First-principles data

Task: estimate the LDA on r2SCAN+rVV10 geometries result for a slab model of the orthorhombic Pbcn Hf0.5Zr0.5O2 (101) surface (free-standing, 8 cation layers) (cations ordered in alternating Hf and Zr planes, 2 H2O added to each face of the 41 Å² surface cell, Miller indices for a 4.9 × 5.7 × 5.2 Å cell) (remark: not checked against measurements).
Answer: energy of the crystal that it was cut from relative to the bulk monoclinic (P21/c) phase 194.4 meV per cation